Calculations on an ultrathin sheet of Janus SSeSn (space group P3m1) (1L) with LDA (remark: doubtful) yield an ionisation energy of 6.19 eV.
With GGA-PBEsol, we obtain for the (0001) layered hexagonal aluminum nitride surface (space group P63/mmc) (12.6 Å thick film) an ionisation energy of 5.33 eV. In the lab, AlN (P63mc) shows an ionisation energy of 9.5 eV (air-exposed epitaxial film, unchanged after sputter and anneal, synchrotron ARUPS).
Calculations on the (1 0 0) lanthanum copper oxyselenide surface (space group P4/nmm) (4.1 Å thick film) with GGA-PBE yield an ionisation energy of 3.99 eV.
With HSEsol, we obtain for the (11-20) sodium yttrium fluoride surface (space group R-3m) (7.7 Å thick film) an ionisation energy of 9.06 eV.
With LDA, we obtain for an ultrathin sheet of GeSe4Sn (space group P2/m) (1L) an ionisation energy of 5.94 eV.
With LDA, we obtain for the (1 1 0) surface of thorite (thorium orthosilicate) (10.1 Å thick film) an ionisation energy of 7.31 eV.
Calculations on the (1 0 0) Al4GaP5 surface (space group I-4m2) (5.8 Å thick film) with revPBE+D3(BJ) yield an ionisation energy of 5.51 eV.
With HSE06@PBE, we obtain for the (1 0 0) orthorhombic zinc silicon nitride surface (space group Pna21) (10.5 Å thick film) an ionisation energy of 6.56 eV.